DFT results

| crystal | symmetry | system | functional | remark | result |
|---|---|---|---|---|---|
| C5H5 adsorbed on Rh(100) | - | in-plane cell area 1.82 nm² | rev-vdW-DF2 | at best metastable in rev-vdW-DF2; a forced packing, past saturation | work function (4.4 per nm²) 4.09 eV; mean Bader charge per adsorbate (4.4 per nm²) -0.27 e |
| PdSi | Pnma | free-standing 0.86 nm thick (010) film, 5 atomic layers | r²SCAN | this method missed its lab check on elements' work functions | work function 4.71 eV |
| W2N | I41/amd | isolated [100] nanowire with a diameter of 0.93 nm, made, 24-atom W16N8 repeat unit | PBEsol on rescaled r²SCAN geometries | this method missed its lab check on elements' work functions | work function 3.84 eV |
| adlayer of Me-amd on Al/Cu-terminated η2-CuAl(001) (axes b < c < a) | - | 1.48 nm² cell, Me-amd: N,N'-dimethylacetamidinate | rev-vdW-DF2 | - | work function (2.7 per nm²) 2.17 eV; mean Bader charge per adsorbate (2.7 per nm²) -0.98 e; work function (3.4 per nm²) 1.98 eV; mean Bader charge per adsorbate (3.4 per nm²) -0.99 e |
| initially bare cubic TaN(100), after adsorbing 5.2 O per nm² | - | 0.77 nm² cell | rev-vdW-DF2//r²SCAN+rVV10 | a rebuilt layer, which a real surface needn't reach; the starting surface has a lower form | work function 4.71 eV; change in work function from the unmodified surface 1.19 eV |
| tungsten (110) surface with a half-monolayer (2×1) oxygen overlayer in threefold hollow sites, after adsorption of 14.2 chlorine atoms per square nanometer | - | surface area of 1.13 nm² per cell | r²SCAN+rVV10 | a rebuilt layer, which a real surface needn't reach; this method missed its lab check on level shifts | work function 5.75 eV; change in work function from the unmodified surface 0.63 eV |
| bare Au(111) following oxygen adsorption, 20.6 × 10¹⁴ cm⁻² O added | - | surface area of 0.87 nm² per cell | r²SCAN+rVV10 | a rebuilt layer, which a real surface needn't reach; this method missed its lab check on level shifts | work function 6.97 eV; change in work function from the unmodified surface 1.70 eV |
| bare Ta(110) following oxygen adsorption, 6.5 × 10¹⁴ cm⁻² O added | - | surface area of 0.92 nm² per cell | RPBE//r²SCAN+rVV10 | r2SCAN+rVV10 missed its lab check on level shifts | work function 4.21 eV; change in work function from the unmodified surface -0.42 eV |
| TaAs | I41md | freestanding (001) thin film (t = 4.1 nm), asymmetric slab of 28 atomic layers, Ta-terminated top surface | RPBE on rescaled r²SCAN geometries | this method missed its lab check on elements' work functions; the relaxation wasn't fully converged | work function (mean of the top and bottom faces) 4.45 eV |
| C5H5 adsorbed on Ir(100) | - | in-plane cell area 1.19 nm² | rev-vdW-DF2 | - | work function (3.4 per nm²) 3.69 eV; mean Bader charge per adsorbate (3.4 per nm²) -0.33 e |
| TaC | Fm-3m | free-standing 1.04 nm diameter [110] nanowire, 24 atoms per repeat, as Ta12C12 | PBEsol on rescaled r²SCAN geometries | this method missed its lab check on elements' work functions | work function 4.65 eV |
| NbP | I41md | free-standing 0.66 nm thick (112) film, 6 atomic layers, unlike faces with the top one Nb-terminated, with 3.4 H atoms/nm² adsorbed in an ordered layer on the top face | PBEsol on rescaled r²SCAN geometries | this method missed its lab check on elements' work functions | work function (mean of the top and bottom faces) 4.32 eV |